Calculated properties

Within HSE, monoclinic Mg₂Hf₂SnO₈ (#12) is found to have a theoretical minimum direct energy gap of 5.588 eV.

tetragonal Be₈CoIrAl₂ (#115) was studied in GGA-PBEsol, where its theoretical E_gap equals 0.43 eV.

Within DFT-LDA, Cd4SeTeS2 (Amm2) (-0.8% biaxial strain in the (100) plane) is found to have a theoretical minimum direct energy gap of 0.254 eV.

orthorhombic Ag₉Li (#47) was studied in rev-vdW-DF2 (remark: doubtful: the k-mesh, or the interpolation on it, may be too coarse), where its DOS within ~0.2 eV of E_F equals 0.271 states/eV per atom.

Within r²SCAN, CaVSe3 (Pnma) is found to have an atomic volume of 22.0 Å^3/atom.

orthorhombic PbHgSeTe (#25) was studied in GGA-PBEsol, where its formation enthalpy equals -0.14 eV per atom.

Within r²SCAN, monoclinic Cd₄Pd₆SnPb (#12) is found to have an atomic volume of 17.6 Å^3/atom.

Within MS1, NiAs-type MgS (#194) is found to have an E − E_ZB of 37.22 meV atom⁻¹.

FeSbTe (P21/c) (+0.75% uniaxial strain along [100]) was studied in HSE, where its unit-cell edge length a equals 6.480 Å, its b-axis length equals 6.339 Å, its c-axis length equals 6.456 Å, its theoretical density equals 8.460 g/cc, its average nearest-neighbor distance equals 2.506 Å and its minimum distance from Fe to its nearest neighbors equals 2.462 Å. Experimentally, unstrained FeSbTe (arsenopyrite type, P21/c) has a density of 7.97 g/cm³ (298 K, X-ray density).

tetragonal Ba₂Mg₄Cu₂ZnCd (#99) was studied in PET-OMat-S (machine-learned potential), where its C44 equals 19.11 GPa, its VRH Poisson's ratio equals 0.329, its polycrystalline longitudinal sound velocity equals 3.414 km/s, its isotropic aggregate V_S equals 1.725 km/s and its Debye temperature from elastic constants equals 194.2 K.

orthorhombic ErSBr (#59) was studied in rVV10, where its maximum local spin moment equals 2.825 μB.

Within MACE-MPA-0+D3(BJ) (machine-learned potential), hexagonal InGaSSe (#186) is found to have a formation enthalpy of -0.56 eV per atom.